Computed values

With PBEsol, we obtain for ZnO, layered hexagonal, buckling suppressed by constraint, Mg dopant on 33.3% of cation sites (epitaxially strained to the (0001) plane of the wurtzite phase at +2% biaxial strain, single Zn₃₂Mg₁₆O₄₈ SQS) (remark: not checked against measurements) a lattice constant a of 3.310 Å and a lattice constant c of 4.590 Å.

Calculations on SiMe2(NMe2)2 adsorbed on bare C54-TiSi2(001) (molecular adsorption, coverage 0.64 nm⁻²) with rev-vdW-DF2 (remark: the thin slab distorts; the surface is metastable, as it has a lower form) yield a shortest bond from adsorbate N to surface Ti of 2.47 Å.

With B3LYP-D4/C-PCM, we obtain for the second activated complex in the rupture of the Si–N bond of Si(NHSiH₃)F₂–NHSiH₃ (a cluster mimicking silicon nitride) by OH⁻ in aqueous medium (3 further explicit waters, etchant at 1 mol/L, associative path; at this point: H transfer) a Si-N distance (bond to the leaving group) of 1.907 Å and a magnitude of the imaginary frequency of 887 cm-1.

With r2SCAN, we obtain for an O vacancy in a stack of orthorhombic Hf0.5Zr0.5O2 between W(001) electrodes with 6.0 more O per nm² (d = 1.4 Å from the electrode's outermost plane, interface 2, 1 Hf + 2 W coordination, 7.5×10¹³ cm^-2) (remark: one site in one model; the defect moves or rebonds away from this site; includes another atom's leaving its site) a number of Bader electrons that the electrode gains from the defect of 0.85 and a shortest distance across the vacancy, W-W of 3.03 Å.

With ωB97M-V//ωB97X-D3(BJ), we obtain for gas-phase fragmentation of the Ga(SiH₃)₃⁻ anion to Ga(SiH₃)₂⁻ and neutral SiH₃ (remark: not checked against measurements) a dissociation energy at 0 K of 2.33 eV.

With r²SCAN-D4//ωB97X-D3(BJ), we obtain for the gas-phase dissociative electron attachment e⁻ + Si(OH)2(OMe)2 → Si(OH)(OMe)2⁻ + OH (remark: not checked against measurements) a thermochemical threshold energy at 0 K of 4.42 eV.

With transition-state theory on rev-vdW-DF2//r²SCAN+rVV10, we obtain for the reaction hexyne → C6H10* (in which the surface's Si-Si bond parts; hexyne = 3-hexyne) on H-terminated Si(100)-(2×1), one H per surface dimer atom (1.18 nm² surface unit cell, gas-phase pressure of 10 Pa) (remark: this method missed its lab check on sticking probabilities; with estimated vibrations) a log10 of the net rate per site in s⁻¹, ignoring competing reactions (150 °C) of -17.3, a log10 of the net rate per site in s⁻¹, ignoring competing reactions (250 °C) of -14.2, a log10 of the net rate per site in s⁻¹, ignoring competing reactions (350 °C) of -12.0 and a log10 of the net rate per site in s⁻¹, ignoring competing reactions (450 °C) of -10.4.

Calculations on V_O in a-In-Ga-Zn-O (In:Ga:Zn = 1:3:2) with DD-PBE0 (remark: a learned potential made the glass; not checked against measurements) yield a standard deviation over samples of the transition level (+2/0, between each charge's most stable site) of 0.20 eV.

Calculations on MoO2Cl2 adsorbed on amorphous InGaZnO₄ with 6.9 OH/nm² (1.16 nm² supercell) with transition-state theory on rev-vdW-DF2//r²SCAN+rVV10 (remark: not checked against measurements; one patch of a glass that a learned potential made; the adsorbed molecule has a nearly broken bond; the slab has a lower form) yield a Arrhenius activation energy of molecular desorption (250 °C) of 1.50 eV, a log10 of the rate constant of molecular desorption in s⁻¹ (150 °C) of 1.4, a log10 of the rate constant of molecular desorption in s⁻¹ (250 °C) of 4.8, a log10 of the rate constant of molecular desorption in s⁻¹ (350 °C) of 7.1 and a log10 of the rate constant of molecular desorption in s⁻¹ (450 °C) of 8.8.

With ωB97M-V/SMD//B3LYP-D4, we obtain for the first transition state in the aqueous cleavage of the Si-Cl bond of SiCl3-Cl by water (helped by HF) (3 further explicit waters, etchant at 1 mol/L, associative path; at this point: Si-F forms and H transfer) a Si-Cl Wiberg bond order (bond to the leaving group) of 0.88, an intrinsic atomic orbital charge on the central Si of 1.19 e, an intrinsic atomic orbital charge on the leaving Cl of -0.30 e and a Si-F Wiberg bond order (forming bond) of 0.13.

Calculations on CH3C(O)NCH adsorbed on Cu(111) with optB88-vdW//rev-vdW-DF2 (remark: the same calculation in rev-vdW-DF2 missed its lab check) yield a formation energy (against CH4(g), NH3(g), H2O(g) and H2(g)) of 4.49 eV.

With optB88-vdW on rev-vdW-DF2 geometries, we obtain for an ordered monolayer of the carboxylic acid C13H26O2 (R-COOH → RCOO* + H*, R = dodecyl, H* on a surface anion) on bare (111)-oriented Cu₂O surface (remark: not checked against measurements; a non-stoichiometric surface may be more stable; a small difference, which magnifies errors; at one density or more, not every molecule is bonded to the surface; at one density or more, protons moved, so the layer isn't quite the equation's product; at one density or more, includes a rearrangement of the surface) a reaction energy per added molecule (on going from 3.23 to 4.84 per nm², negative if favourable) of -2.5 eV.

With RPBE at r²SCAN's lattice, we obtain for a defect pair of substitutional hafnium on the silicon site and substitutional carbon on the silicon site in beta-silicon nitride (charge -2, C1 symmetry, local vibrational mode: the 2nd highest of 2, mainly a stretch of N-C) a harmonic wavenumber of 1224 cm-1.

Calculations on a Ga atom (neighbours O at 1.82, 1.84, 1.89 and 1.90 Å; nearest metal Ga at 2.80 Å; 6.34 Å from the defect) at an O vacancy holding one H (charge 0; as H on metal; the missing O was bonded to 2 Ga and 2 Zn; nearest metals Zn at 1.8 Å, Ga at 1.9 Å, Zn at 2.2 Å, Ga at 2.3 Å and Ga at 3.2 Å) in amorphous Ga-Zn oxide (Ga:Zn = 5:1) with LAK on r²SCAN geometries (remark: not checked against measurements; a learned potential made the glass; the isotropic part lacks core polarization; this form is never the stable one in HSE06) yield an isotropic ⁶⁹Ga hyperfine coupling of 30.0 MHz, a principal ⁶⁹Ga hyperfine value (smallest in size) of 27.6 MHz, a principal ⁶⁹Ga hyperfine value (middle in size) of 27.9 MHz and a principal ⁶⁹Ga hyperfine value (largest in size) of 34.6 MHz.

Calculations on the gas-phase dissociative ionization e⁻ + Rh(C5Me5)(CO)2 → Rh(CO)2⁺ + C5Me5 + 2 e⁻ with B2GP-PLYP-D3(BJ)//ωB97X-D3(BJ) (remark: not checked against measurements; a ground state's spin is unsure) yield a thermochemical threshold energy at 0 K of 12.17 eV.

With transition-state theory on ωB97M-V//r²SCAN+rVV10, we obtain for the reaction O-H* + Ru(tmm)(CO)3 → O-Ru(CO)3(tmm·H)* (Ru(tmm)(CO)3 = tricarbonyl(trimethylenemethane)ruthenium) at a full inhibitor layer of bis(dimethylamino)dimethylsilane (bound by SiMe2(NMe2)2 + H* → SiC4H12N* + C2H7N; 1.8 per nm²) on amorphous Al2O3 with 7.2 OH per nm² (1.11 nm² cell, gas at 10 Pa) (remark: not checked against measurements; an unconfirmed saddle; one patch of a glass that a learned potential made; the slab has a lower form; with estimated vibrations) a log10 of the rate constant of the reaction from the adsorbed state in s⁻¹ (250 °C) of -3.0.

With PBE0-D3(BJ)//ωB97X-D3(BJ), we obtain for ion-pair production in the gas phase (e + TiF₃(OH) → TiF₃⁺ + OH⁻ + e) (remark: not checked against measurements) a thermochemical threshold energy at 0 K of 12.24 eV.

With r²SCAN+rVV10, we obtain for a free-standing (1̄01) slab of monoclinic (P21/c) ZrO₂ with 8 cation layers (each surface carrying 1 added HCl per 35 Å²) (remark: not checked against measurements; sensitive to the arrangement of H; the k-mesh can miss a band edge) an electron affinity (from the bulk band edge, mean of both faces) of 4.01 eV.

With r²SCAN+rVV10, we obtain for a surface O atom (bonded to 3 Hf, and to Hf of the adsorbate; 1.3 Å below the adsorbate-free surface's top heavy atom) beside the adsorbed product of the step O-Hf(NEtMe)3* + H2O → O-Hf(NEtMe)2(OH)* + HNEtMe (earlier: Hf(NEtMe)4 binds at O-H and loses NEtMe as HNEtMe) on hydroxylated m-HfO₂(1̄11) slab with 2.3 singly coordinated and 2.3 bridge-bonded OH groups per nm² of surface (surface coverage 0.76 nm⁻²) (remark: the product may have lower forms) a shortest bond length O-Hf of 2.19 Å, a longest bond length O-Hf of 2.28 Å and a bond length O-Hf (to the adsorbate) of 2.18 Å.

Calculations on a free-standing (1̄01) slab of monoclinic (P21/c) Hf₀.₅Zr₀.₅O₂ with 8 cation layers (alternating Hf and Zr planes, 1 H₂O adsorbed per 35 Å² cell on each surface) with r²SCAN on r²SCAN+rVV10 geometries (remark: the same calculation in r2SCAN+rVV10 missed its lab check) yield a surface energy (mean of both faces, relative to the crystal and free H2O at 0 K) of 0.71 J/m2 and an energy change from the bare film (per H2O taken up, negative if favorable) of -1.797 eV.

Calculations on the reaction SiH4(g) → SiH3* + H* (dissociative adsorption; SiH3 goes to the Si atom and H to the Ga atom) at the two atoms of one dimer (bare Si and bare Ga) on bare Si(001)-2×1 surface (2.36 nm² surface cell) with r²SCAN+rVV10 yield a length of the new Si-Si bond in the product of 2.33 Å and a length of the new H-Ga bond in the product of 1.55 Å.

Calculations on the gas-phase reaction TiCl3(NEt2) → TiCl3 + NEt2 with CCSD(T)//PBE0-D3(BJ) (remark: not checked against measurements) yield a bond dissociation enthalpy at 298 K of 323.6 kJ/mol.

Calculations on an O atom (bonded to 1 In and 2 Zn; 2.71 Å from the defect) at an O vacancy holding two H (charge +2; as one H on metal and a hydroxyl; the missing O was bonded to 2 In and 2 Zn; nearest metals Zn at 1.8 Å, In at 2.1 Å, In at 2.4 Å, Zn at 3.0 Å and Ga at 3.4 Å) in amorphous indium gallium zinc oxide with an atomic ratio of In:Ga:Zn = 1:1:2 with LAK on r²SCAN geometries (remark: such values missed their lab check; a learned potential made the glass) yield a quadrupole coupling C_Q of ¹⁷O of 4.24 MHz.

With rev-vdW-DF2, we obtain for a methylcyclopentadienyl (MeCp) adlayer on the (111) face of rhodium (surface cell area 1.57 nm²) (remark: not checked against measurements) a mean formation energy per adsorbate (0.6 per nm², against CH4(g) and H2(g)) of 3.98 eV, a mean formation energy per adsorbate (1.3 per nm², against CH4(g) and H2(g)) of 4.05 eV, a mean formation energy per adsorbate (1.9 per nm², against CH4(g) and H2(g)) of 4.11 eV, a mean formation energy per adsorbate (2.5 per nm², against CH4(g) and H2(g)) of 4.18 eV and a mean formation energy per adsorbate (3.2 per nm², against CH4(g) and H2(g)) of 4.83 eV.

With r²SCAN+rVV10, we obtain for antipolar orthorhombic (Pbca) Hf0.5Zr0.5O2 with Lu on 3.12% of the cation sites and Ta on 3.12% of the cation sites (stress-free, one quasi-random Hf15Zr15LuTaO64 cell) an effective coordination number of Lu of 6.9, a mean bond length of Lu of 2.230 Å, an effective coordination number of Hf of 6.8, a mean bond length of Hf of 2.136 Å, an effective coordination number of Zr of 6.8 and a mean bond length of Zr of 2.147 Å.

Calculations on adsorbed SiHCl₃ on an unsupported MoS₂ monolayer (molecular adsorption, coverage 0.72 nm⁻²) with HSE06-D3//r²SCAN+rVV10 (remark: not checked against measurements) yield an adsorption energy (negative if bound) of -0.59 eV.

Calculations on titanium atom replacing aluminum at the Σ3 [11̄0](111) symmetric tilt grain boundary in IrAl of CsCl type (1 solute atom per 0.62 nm²) with PBEsol (remark: not checked against measurements) yield a segregation energy from a substitutional site in bulk IrAl (negative if bound) (most stable site) of -0.85 eV.

With CCSD(T)//ωB97X-D3(BJ), we obtain for the gas-phase dissociative ionization e⁻ + CH4 → CH3 + H⁺ + 2 e⁻ a thermochemical threshold energy at 0 K of 18.04 eV.

Calculations on substitutional bromine on the oxygen site in α-gallium oxide in #167 with r2SCAN yield a distance from the Br atom to its nearest neighbour, Ga (charge +1) of 2.27 Å and a displacement of the Br atom from the lattice site (charge +1) of 0.17 Å.

With PBE0-D3(BJ)//ωB97X-D3(BJ), we obtain for the gas-phase dissociative electron attachment e⁻ + W(tBu)F5 → WF5⁻ + tBu (remark: not checked against measurements) a thermochemical threshold energy at 0 K of -0.59 eV.

Calculations on Si–O bond cleavage in Si(OH)₂F-OSiH₃ (a cluster model of SiO₂) by aqueous NH₂OH attacking through its O atom (3 additional explicit H₂O, etchant at 1 mol L⁻¹, associative reaction path) with PBE0-D3(BJ)/SMD//B3LYP-D4 (remark: this method missed its lab check) yield a Gibbs energy of the product complex relative to the separated reactants (25 °C) of 22.8 kJ/mol.

With transition-state theory on optB88-vdW//r²SCAN+rVV10, we obtain for SiH3(NSi2H6) adsorbed on a full inhibitor layer of aniline (bound by aniline → C6H6N* + ½ H2; 2.0 per nm²), less one molecule per cell, on clean W(110) surface (1.48 nm² surface unit cell, gas-phase pressure of 10 Pa) (remark: not checked against measurements; with estimated vibrations) a log10 of the equilibrium fractional coverage by the intact molecule, ignoring reactions (250 °C) of 0.0.